Calculated properties

Ni_4 cluster on TiN(111) with NH at 100% of the next-layer N sites, lowest-energy structure found, unreacted with the surface | r2SCAN+rVV10 (remark: this method missed its lab check; an idealized termination) | E$_{b}$/n relative to isolated adatoms (positive = attractive) 0.26 eV | energy cost of splitting off one atom as an isolated adatom -0.26 eV | per-atom energy with the bulk metal as zero 1.62 eV | per-atom atomization energy of the supported cluster, to free atoms and the bare surface 3.23 eV
2-atom Co cluster on CH$_{3}$-terminated Si(111), with one CH$_{3}$ per top-layer Si atom, lowest-energy structure found, unreacted with the surface | r2SCAN+rVV10 (remark: this method missed its lab check; an atom lies within the surface; may include a change of the surface itself; a much lower form may have been missed; the flat form isn't level) | E$_{b}$/n relative to isolated adatoms (positive = attractive) 0.33 eV | energy cost of splitting off one atom as an isolated adatom 0.65 eV
5-atom copper cluster adsorbed on the α-cristobalite SiO$_{2}$(101) surface bearing 2.4 trimethylsiloxy and 2.4 OH groups per nm², lowest-energy structure found, unreacted with the surface | r2SCAN+rVV10 (remark: this method missed its lab check; an atom lies within the surface; may include a change of the surface itself; includes the cost of raising sunken adatoms to the surface) | E$_{b}$/n relative to isolated adatoms (positive = attractive) 1.54 eV | energy cost of splitting off one atom as an isolated adatom 1.77 eV